Simulation summary

amorphous InGaZnO4, Ga atom (bonded to 4 O; to 5 O without the defect; 2.41 Å from the defect) at an O vacancy (charge 0; the missing O was bonded to 2 Ga and 2 Zn; nearest metals Ga at 1.4 Å, Zn at 1.6 Å, Zn at 2.3 Å, Ga at 2.4 Å and Zn at 3.5 Å) by DFT (r2SCAN) (remark: such values missed their lab check; a learned potential made the glass) -> ⁷¹Ga NMR quadrupolar coupling parameter C_Q 19.0 MHz, EFG asymmetry parameter η 0.49